DFT results

Q: What does r2SCAN give for the MgZrRh₂(103) surface (No. 123)?
A: The surface energy is 1.8 J/m².

Task: estimate the r2SCAN result for the (110) surface of IrGe2 (Fm-3m).
Answer: surface energy 1.0 J/m²

Task: estimate the r2SCAN result for the monoclinic Sr₂ZnWO₆(100) surface (remark: perhaps lowered by a distortion).
Answer: surface energy 1.1 J/m²

Task: estimate the r2SCAN+rVV10 result for the CaY₃ZnInSe₈(110) surface (No. 26).
Answer: surface energy 0.7 J/m²

Q: What does r2SCAN give for the CaPd₂As₂(105) surface (No. 139)?
A: The surface energy is 0.7 J/m².

Task: estimate the r2SCAN+rVV10 result for the Cu₂ZnGeTe₂S₂(-111) surface (No. 1) (remark: may be polar).
Answer: surface energy 0.6 J/m²

Task: estimate the r2SCAN result for the Pt₁₄CuGe(201) surface (No. 123).
Answer: surface energy 1.6 J/m²

Q: What does r2SCAN+rVV10 give for the Mg₂TlSn₂As₅(100) surface (No. 21)?
A: The surface energy is 0.6 J/m².

Task: estimate the r2SCAN result for the Hf₂N₂Te(10-11) surface (No. 164).
Answer: surface energy 0.7 J/m²

Task: estimate the r2SCAN+rVV10 result for the KBaCa₃Co₈GaGe₇(001) surface (No. 107).
Answer: surface energy 0.2 J/m²

Q: What does r2SCAN+rVV10 give for the ScAl₂AsTe₃(11-23) surface (No. 156) (remark: perhaps lowered by a distortion)?
A: The surface energy is 0.7 J/m².

Q: What does r2SCAN give for the GdCd₅AlSn₅Sb₃As₉(01-1) surface (No. 1) (remark: may be polar)?
A: The surface energy is 0.6 J/m².

Q: What does r2SCAN give for the Os₄ZnAl₆Si(100) surface (No. 1) (remark: may be polar)?
A: The surface energy is 2.2 J/m².

Task: estimate the r2SCAN+D4 result for the GaGe₂Si₁₅Te₂(010) surface (No. 36).
Answer: surface energy 1.4 J/m²

Q: What does r2SCAN+rVV10 give for the (100) surface of Sc2VO5 (Cmc21)?
A: The surface energy is 1.1 J/m².

Task: estimate the r2SCAN+rVV10 result for the MgAl₂Te₄(110) surface (No. 39).
Answer: surface energy 0.6 J/m²

Q: What does r2SCAN+rVV10 give for the Li₂Ca₆NiCu₃As₆(21-31) surface (No. 189) (ISPIN = 1) (remark: perhaps lowered by a distortion)?
A: The surface energy is 1.1 J/m².

Task: estimate the r2SCAN result for the (001) surface of Sc4N3H3 (C2/m).
Answer: surface energy 0.5 J/m²

Q: What does r2SCAN give for the (010) surface of KCuThSeS2 (Cmcm)?
A: The surface energy is 0.3 J/m².

Task: estimate the r2SCAN+rVV10 result for the (100) surface of LiIr4Al3 (I4/mmm).
Answer: surface energy 2.8 J/m²

Q: What does PBEsol give for the (001) surface of TiV5W3Ag (P4/nmm)?
A: The surface energy is 1.3 J/m².

Task: estimate the r2SCAN result for the LiB₆C(031) surface (No. 38) (remark: may be polar).
Answer: surface energy 2.7 J/m²

Q: What does r2SCAN give for the Ca₃Ta₂O₈(10-2) surface (No. 2)?
A: The surface energy is 1.0 J/m².

Q: What does r2SCAN give for the Ag₄ScSn₃Te₈(01-18) surface (No. 166)?
A: The surface energy is 0.3 J/m².